Simulation summary

[DFT-PBE] Cd3SeTe2 [P3m1, No. 156], (11-20) slab, 4.6 Å film: calculated direct gap Eg,dir = 1.905 eV